Calculated properties

Rb2PrDyTe4 (P2/m) by r²SCAN+rVV10 (remark: 4f levels left out) => ΔE_hull 5 meV per atom, density ρ 5.38 g/cm³, spin-orbit-corrected formation energy per atom -1.643 eV per atom
YPd6Cu6 (Immm, orthorhombic) by r²SCAN => mean Bader charge on yttrium atoms 1.84 e, mean Bader charge on palladium atoms -0.38 e, mean Bader charge on copper atoms 0.07 e
LaMgAu2Ga (I-4m2, tetragonal) by r²SCAN => ħω_p (intraband, unscreened) 5.15 eV, smallest principal Drude plasma energy ħω_p 4.38 eV, lowest plasmon energy 12.25 eV, negative of the ratio of the real to the imaginary part of the permittivity at 633 nm 0.56, αs (opaque sample) 34 %, T_lum (film thickness 10 nm) 35 %
Na2DyYS4 (P2/m, monoclinic) by r²SCAN (remark: 4f levels left out) => theoretical bandgap energy 2.68 eV
Hf5PtZn4 (P4/mmm) by r²SCAN => mean imaginary part of the interband dielectric function from 800 to 2500 nm 34
Ni2B (C2/m, monoclinic) by r²SCAN => heat of formation -0.23 eV per atom [observed: Ni2B (tetragonal, I4/mcm): formation enthalpy -63.8 kJ/mol (298 K)]
Na2TlGaF6 (R3) by r²SCAN shifted to the HSE06 gap => zero-frequency electronic refractive index 1.54, optical permittivity ε_opt 2.37, real refractive index (589 nm) 1.56, long-wavelength refractive-index anisotropy 0.003, birefringence Δn at 589 nm 0.001, Abbe number 42
Ho2Co3Ge5 (C2/c, monoclinic) by r²SCAN => resistivity–mean free path product along the worst axis 30.9 ×10⁻¹⁶ Ω m², spin polarisation of the current 37 %
Mg3Au2Ga (Immm, orthorhombic) by r²SCAN => occupation n_5d per Au atom 9.8, EF-referenced center of mass of the occupied Au 5d partial DOS -5.24 eV, occupation n_4s per Ga atom 1.6, EF-referenced center of mass of the occupied Ga 4s partial DOS -6.44 eV, occupation n_4p per Ga atom 3.1, EF-referenced center of mass of the occupied Ga 4p partial DOS -3.33 eV
Cu3TiS4 (P-43m) by r²SCAN => modulus of rigidity (G) 16.2 GPa, E-modulus 42.6 GPa, Poisson ratio (ν) 0.32, density ρ 3.77 g/cm³, incompressibility K 38.8 GPa, elastic anisotropy index Aᵁ 2.1
Mg2Pt3Si5 (Cmc21, orthorhombic) by r²SCAN => average Bader volume of Mg 5.6 Å3, average Bader volume of Pt 25.2 Å3, average Bader volume of Si 14.0 Å3
K3Sc3HfSe8 (R-3m, rhombohedral) by r²SCAN+rVV10 => minimum Hf–Se interatomic distance 2.69 Å, minimum Sc–Se interatomic distance 2.71 Å, minimum K–Se interatomic distance 3.23 Å
NaAgF5 (C2/c, monoclinic) by r²SCAN => Ag 4d partial density of states at the Fermi level per eV per Ag atom 0.15, F 2p partial density of states at the Fermi level per eV per F atom 0.039
YSiB (P-6m2, hexagonal) by r²SCAN => imaginary part of the interband dielectric function at 0.5 eV 7.5, imaginary part of the interband dielectric function at 0.75 eV 40, imaginary part of the interband dielectric function at 1 eV 33, imaginary part of the interband dielectric function at 1.25 eV 28, imaginary part of the interband dielectric function at 1.5 eV 25, imaginary part of the interband dielectric function at 2 eV 21
Ca2AgAu (Amm2, orthorhombic) by r²SCAN => bandwidth of hyperbolic dispersion 0.00 eV, mean imaginary part of the interband dielectric function from 800 to 2500 nm 27
Sr4BiP2 (I-42d) by r²SCAN+rVV10 => abs(CQ) for Bi 119 MHz, highest Bi NQR frequency 19.9 MHz, electric field gradient (EFG) Vzz at phosphorus nuclei -2.55 ×10²¹ V/m², phosphorus electric field gradient (EFG) asymmetry parameter 0.34